Computed values

With EAM (force field), we obtain for CoNiCu intermetallic (I4mm) (+0.5% uniaxial strain parallel to [110]) an E_strained − E_unstrained of 0.095 meV atom⁻¹ and a tension-positive uniaxial stress of 0.543 GPa.

With MACE-MPA-0 (machine-learned potential), we obtain for Zr4Al2CO (P-3m1) (remark: without LO-TO splitting) an ω_max(Γ) of 488 cm⁻¹.